First-principles data

β-SiC, Zn<sub>Si</sub>, 3C polytype, charge -1, spin 1/2, about C3v symmetry, nucleus: C with 3 Si at 1.82 to 1.84 Å and 1 Zn at 2.01 Å, 3.36 Å from the atom with the most spin, mean of 3 alike; r²SCAN on HSE06 geometries; net spin on the atom (in its Voronoi cell): 0.048 electrons
baddeleyite-type HfO<sub>2</sub>, Sn<sub>Hf</sub>-S<sub>O</sub>, charge +1, spin 1/2, on the O site with 3 Hf at a mean 2.08 Å, about C1 symmetry, nucleus: Hf with 7 O at 2.05 to 2.31 Å and 1 S at 2.88 Å, 2.88 Å from the atom with the most spin; DD-PBE0 on HSE06 geometries (remark: this charge is never the stable one); net spin on the atom (in its Voronoi cell): -0.008 electrons